DFT results

DFT-HSE06 predicts that a (100) slab of tetragonal NiIrBaSi2 (space group #119) (6.0 Å film) has a workfunction of 3.19 eV.
DFT-HSE06 predicts that orthorhombic RhCoW (space group #44) has an electronic density of states near the Fermi level (within about 0.4 eV) of 0.481 states/eV per atom, a spin polarization ratio near the Fermi energy of -24.05 % and a max. atomic spin moment ms of 1.956 μB.
DFT (LDA) gives cubic Pt4BaGe12 (space group #204) an electronic density of states near the Fermi level (within about 0.4 eV) of 0.494 states/eV per atom.
DFT-PBEsol predicts that triclinic Cu2NiPt3Co2 (space group #2) has a magnetic moment of 0.60 μ_B/atom.
HISS predicts that the (11-20) surface of MgLa2VO6 (space group R-3) (5.5 Å film) has a magnetic moment of 0.10 μ_B/atom.
DFT-r2SCAN predicts that neutral Va_Co in cubic Co4MnY (space group #216) (24-atom cell, from the pure elements) has a formation enthalpy of 1.45 eV.
DFT-r2SCAN gives monoclinic NbSn2VS8 (space group #10) an electronic density of states near the Fermi level (within about 0.4 eV) of 0.214 states/eV per atom, a spin polarization ratio near the Fermi energy of 69.83 % and a max. atomic spin moment ms of 1.622 μB.
DFT (LDA) predicts that neutral Va_Ge in monoclinic ordered Sn0.5Ge0.5Se0.5Te0.5 (space group #6) (32-atom cell, from the pure elements) (remark: doubtful: it includes the strain energy of another functional's geometry) has a formation enthalpy of 0.77 eV.
DFT-HSE06 predicts that a (100) slab of monoclinic Au3InSbBi (space group #11) (14.8 Å film) has a workfunction of 4.17 eV.
r2SCAN+SOC gives a (110) slab of tetragonal ordered Ta0.5Nb0.5Mo (space group #123) (9.0 Å film) a workfunction of 4.57 eV.
DFT-r2SCAN gives the (100) surface of Ga2BAs2Sb (space group Imm2) (5.8 Å film) an IP of 5.33 eV.
DFT-PBEsol predicts that a film, in (10-10) orientation, of Nb6CN2 (about 9 Å thick (on the ordered crystal's own axes), with W for the outermost Nb) has an average nearest-neighbor distance of 2.092 Å, a vertical height h between the lowest and highest atoms of 7.854 Å and a shortest interatomic distance between a substituted site and the remainder of the film of 1.972 Å.
optB88-vdW predicts that neutral B_i in orthorhombic CrHf2N3 (space group #71) (30-atom cell, from the pure elements) (remark: doubtful: it includes the strain energy of another functional's geometry) has a formation enthalpy of 4.17 eV.
DFT-r2SCAN predicts that Ag substituting for Ir in CaIrPtSi2 (space group Cmme) (1 in 6) has a unit cell dimension a of 5.820 Å, a b of 5.845 Å, a c-axis length of 10.07 Å, a mean distance between the dopant and its 4 nearest neighbours of 2.546 Å and a per-atom volume change ΔV/V0 of 0.891 %.
DFT (LDA) gives tetragonal BiTi2 (space group #139) an electronic density of states near the Fermi level (within about 0.2 eV) of 1.272 states/eV per atom.
HSE03+SOC predicts that a (110) slab of tetragonal ZnPdBaSb2 (space group #129) (7.1 Å film) has a calculated band-gap energy of 0.00 eV.